Relaxed structures from a DFT study of these cases:
- perovskite SrTiO3 with 1 Ti for Sr and 1 Sr vacancy in 4 formula units; lowest arrangement found, stress-free
- rutile TiO2; stress-free

They can include metastable forms, forms that only their symmetry keeps from distorting, and reference structures, such as a clean host or a free molecule. Many lattices were held, and may come from another functional. Learned potentials proposed many of the starting structures, and made any amorphous part.

A crystal, started in the perovskite structure (12 O, 2 Sr and 5 Ti atoms), relaxed in PBEsol with the lattice free:
19
Lattice="4.1941 4.0728 -0.0478 3.9308 -3.8111 -0.1658 0.211 -0.1166 -7.4549" pbc="T T T"
O 6.224 -1.885 -7.583
O 2.693 -2.319 -7.509
Ti 7.098 -0.176 -7.428
O 4.606 2.908 -6.361
O 6.06 0.007 -5.903
Ti 5.809 -1.984 -5.684
Ti 2.108 -1.711 -5.733
O 2.514 0.054 -5.451
O 4.097 -2.078 -5.348
O 5.985 1.922 -3.988
Sr 8.067 0.079 -3.82
O 2.496 2.082 -3.763
Sr 4.229 0.096 -3.684
O 4.225 -1.958 -2.314
O 2.18 -0.081 -2.081
O 6.416 0.067 -1.867
Ti 2.033 1.749 -1.859
Ti 6.142 2.09 -1.927
O 4.399 1.98 -1.84
